Simulation summary

## C (carbon) (space group Fd-3m, no. 227), substitutional Hf dopant (Hf_{C}), charge -1, spin 1/2, about D2d symmetry, nucleus: C with 4 C at 1.51 to 1.54 Å, 5.07 Å from the atom with the most spin, mean of 8 alike
r2SCAN on HSE06 geometries results
spin density integrated over the atom's Voronoi cell: 0.002 electrons

## cassiterite (stannic oxide), vanadium at the Sn position, charge 0, spin 1/2, about D2h symmetry, nucleus: V with 6 O at 1.95 to 1.97 Å, part of the defect and with the most spin
PBEsol on HSE06 geometries results
spin density integrated over the atom's Voronoi cell: 0.844 electrons

## zinc-blende GaAs (space group F-43m), Pt on Ga's site, charge 0, spin 3/2, about Td symmetry, nucleus: Ga with 4 As at 2.45 to 2.46 Å, 3.99 Å from the atom with the most spin, mean of 12 alike
HSE06 results
remark: the ground state is unsure
spin density integrated over the atom's Voronoi cell: 0.026 electrons
net s-electron spin within the atom's projector augmented-wave sphere: 0.003 electrons
site-projected net spin of p character (PAW sphere): 0.011 electrons
d-projected spin magnetization within the atom's PAW sphere: 0.007 electrons

## zinc-blende GaP (space group F-43m), Mg on Ga's site next to a vacancy of P, charge -1, spin 1/2, about Cs symmetry, nucleus: P with 4 Ga at 2.36 to 2.41 Å, 2.41 Å from the atom with the most spin
r2SCAN on HSE06 geometries results
spin density integrated over the atom's Voronoi cell: 0.030 electrons

## monoclinic hafnium dioxide, pair made of C at the O position and Ti at the Hf position (C_{O}–Ti_{Hf}), charge -1, spin 1/2, on the O site with 4 Hf at a mean 2.20 Å, about C1 symmetry, nucleus: Hf with 6 O at 2.03 to 2.26 Å and 1 C at 2.34 Å, 2.34 Å from the atom with the most spin
DD-PBE0 on HSE06 geometries results
remark: this charge is never the stable one
spin density integrated over the atom's Voronoi cell: 0.077 electrons

## 4H-carborundum (space group P6_3mc, no. 186), pair made of Ti at the Si position and an O interstitial defect (Ti_{Si}–O_{i}), 4H polytype, charge -1, spin 1/2, on the quasi-cubic site of Si, about Cs symmetry, nucleus: Ti with 1 O at 1.95 Å and 4 C at 2.03 to 2.08 Å, part of the defect and with the most spin
r2SCAN on HSE06 geometries results
remark: this charge is never the stable one; sensitive to the k-mesh
spin density integrated over the atom's Voronoi cell: 0.405 electrons

## diamond cubic Si (space group Fd-3m), Bi on Si's site next to a vacancy of Si, charge +1, spin 1, about Cs symmetry, nucleus: Si with 4 Si at 2.36 to 2.37 Å, 3.83 Å from the atom with the most spin, mean of 2 alike
PBEsol on HSE06 geometries results
remark: the ground state is unsure; not a gapped ground state in this method
spin density integrated over the atom's Voronoi cell: 0.027 electrons

## MgO (space group Fm-3m), B on Mg's site next to F on O's site, charge +1, spin 1/2, about Cs symmetry, nucleus: F with 5 Mg at 2.00 to 2.20 Å, part of the defect, 2.75 Å from the atom with the most spin
HSE06 results
spin density integrated over the atom's Voronoi cell: 0.047 electrons
net s-electron spin within the atom's projector augmented-wave sphere: 0.004 electrons
site-projected net spin of p character (PAW sphere): 0.010 electrons

## AlN (aluminium nitride), pair made of Hf at the Al position and Zn at the Al position (Hf_{Al}–Zn_{Al}), charge -1, spin 1/2, about Cs symmetry, nucleus: Hf with 5 N at 2.04 to 2.90 Å, part of the defect and with the most spin
DD-PBE0 on HSE06 geometries results
spin density integrated over the atom's Voronoi cell: 0.324 electrons

## HfZrO4 (space group Pc), W on Hf's site next to a vacancy of O, polar orthorhombic phase, Hf and Zr in alternate (001) planes, charge +1, spin 1/2, on the O site with 2 Hf and 2 Zr at a mean 2.19 Å, about C1 symmetry, nucleus: W with 6 O at 1.94 to 2.16 Å, part of the defect and with the most spin
PBEsol on HSE06 geometries results
spin density integrated over the atom's Voronoi cell: 0.703 electrons

## β-Si3N4 (space group P63/m), Si on N's site next to Ti on Si's site, charge +2, spin 3/2, on the N site with 3 Si at a mean 1.74 Å, about Cs symmetry, nucleus: Si with 4 N at 1.71 to 1.78 Å, 3.09 Å from the atom with the most spin, mean of 2 alike
DD-PBE0 on HSE06 geometries results
remark: the ground state is unsure
spin density integrated over the atom's Voronoi cell: 0.009 electrons

## rutile TiO2 (space group P42/mnm), Fe on Ti's site, charge -1, spin 5/2, about D2h symmetry, nucleus: Fe with 6 O at 2.00 to 2.02 Å, part of the defect and with the most spin
DD-PBE0 on HSE06 geometries results
spin density integrated over the atom's Voronoi cell: 4.179 electrons

## monoclinic ZrO2 (space group P21/c), Cr on Zr's site, charge +1, spin 1/2, about C1 symmetry, nucleus: Zr with 7 O at 2.03 to 2.30 Å, 3.13 Å from the atom with the most spin
HSE06 results
spin density integrated over the atom's Voronoi cell: 0.005 electrons
net s-electron spin within the atom's projector augmented-wave sphere: 0.003 electrons
site-projected net spin of p character (PAW sphere): 0.001 electrons
d-projected spin magnetization within the atom's PAW sphere: 0.002 electrons

## Ge (germanium), Cr interstitial defect (Cr_{i}), at the measured lattice, charge +1, spin 5/2, about Td symmetry, nucleus: Cr with 10 Ge at 2.57 to 2.86 Å, part of the defect and with the most spin
PBEsol on HSE06 geometries results
spin density integrated over the atom's Voronoi cell: 3.822 electrons

## zinc-blende InP (space group F-43m), N on P's site next to interstitial H, charge 0, spin 1/2, about C3v symmetry, nucleus: P with 4 In at 2.56 to 2.59 Å, 4.92 Å from the atom with the most spin, mean of 6 alike
PBEsol on HSE06 geometries results
spin density integrated over the atom's Voronoi cell: 0.008 electrons

## bixbyite In2O3 (space group Ia-3), N on O's site next to Ti on In's site, charge +3, spin 1/2, on the In site with 6 O at a mean 2.19 Å, about C1 symmetry, nucleus: Ti with 5 O at 1.94 to 2.00 Å and 1 N at 1.97 Å, part of the defect, 1.97 Å from the atom with the most spin
PBEsol on HSE06 geometries results
spin density integrated over the atom's Voronoi cell: -0.006 electrons

## tetragonal strontium titanium oxide (space group I4/mcm, no. 140), Os at the Ti position (Os_{Ti}), charge -1, spin 1/2, about C4h symmetry, nucleus: Ti with 6 O at 1.90 to 1.99 Å, 3.89 Å from the atom with the most spin, mean of 4 alike
PBEsol on HSE06 geometries results
remark: some of the distortion may be the host's own
spin density integrated over the atom's Voronoi cell: 0.016 electrons

## alpha-quartz SiO2 (space group P3221), S on O's site next to a vacancy of O, charge -1, spin 1/2, about C1 symmetry, nucleus: Si with 3 O at 1.66 to 1.68 Å and 1 Si at 2.37 Å, 2.37 Å from the atom with the most spin
r2SCAN on HSE06 geometries results
remark: a lower, rearranged state exists
spin density integrated over the atom's Voronoi cell: 0.316 electrons

## BN (space group F-43m), Cr on B's site, charge -2, spin 5/2, about Td symmetry, nucleus: Cr with 4 N at 1.88 Å, part of the defect and with the most spin
HSE06 results
spin density integrated over the atom's Voronoi cell: 3.673 electrons
net s-electron spin within the atom's projector augmented-wave sphere: 0.030 electrons
site-projected net spin of p character (PAW sphere): 0.158 electrons
d-projected spin magnetization within the atom's PAW sphere: 3.483 electrons

## GaN (gallium(III) nitride), pair made of Mn at the Ga position and Si at the Ga position (Mn_{Ga}–Si_{Ga}), charge +1, spin 2, about Cs symmetry, nucleus: Mn with 4 N at 1.94 to 2.09 Å, part of the defect and with the most spin
HSE06 results
spin density integrated over the atom's Voronoi cell: 3.842 electrons
net s-electron spin within the atom's projector augmented-wave sphere: 0.027 electrons
site-projected net spin of p character (PAW sphere): 0.051 electrons
d-projected spin magnetization within the atom's PAW sphere: 3.671 electrons

## β-gallia (space group C2/m, no. 12), pair made of Ge at the Ga position and Mg at the Ga position (Ge_{Ga}–Mg_{Ga}), charge +1, spin 1/2, on the Ga site with 4 O at a mean 1.84 Å and the Ga site with 6 O at a mean 2.00 Å, about C1 symmetry, nucleus: Ga with 4 O at 1.82 to 1.91 Å, 3.27 Å from the atom with the most spin
DD-PBE0 on HSE06 geometries results
spin density integrated over the atom's Voronoi cell: -0.004 electrons

## A-lanthanum(III) oxide, pair made of Sr at the La position and Y at the La position (Sr_{La}–Y_{La}), charge 0, spin 1/2, about C1 symmetry, nucleus: La with 7 O at 2.37 to 2.76 Å, 4.42 Å from the atom with the most spin
DD-PBE0 on HSE06 geometries results
remark: a lower, rearranged state exists
spin density integrated over the atom's Voronoi cell: 0.001 electrons

## HfSiO4 (space group I41/amd), La on Hf's site next to interstitial H, charge +2, spin 1, about C1 symmetry, nucleus: Si with 4 O at 1.60 to 1.65 Å, 1.65 Å from the atom with the most spin
PBEsol on HSE06 geometries results
remark: the defect's images may have set the spin's place
spin density integrated over the atom's Voronoi cell: -0.005 electrons

## sinoite (disilicon dinitride oxide), Ni at the Si position (Ni_{Si}), charge +1, spin 5/2, about C1 symmetry, nucleus: Ni with 1 O at 1.75 Å and 3 N at 1.85 to 1.89 Å, part of the defect and with the most spin
PBEsol on HSE06 geometries results
spin density integrated over the atom's Voronoi cell: 1.896 electrons